crystal; case; functional; remark; second-order elastic constant C11 [GPa]; second-order elastic constant C22 [GPa]; second-order elastic constant C33 [GPa]; second-order elastic constant C23 [GPa]; second-order elastic constant C13 [GPa]; second-order elastic constant C12 [GPa]
polar orthorhombic (Pca21) HfO2 with Ho on 18.8% of the cation sites and compensating vacancies on 4.69% of the O sites; stress-free, one quasi-random Hf26Ho6O61 cell, single domain, axis 1 the long one and 3 along the polarization as counted from fluorite; DFT-r2SCAN; "not checked against measurements; the polar phase is strongly distorted"; 341; 400; 399; 133; 112; 124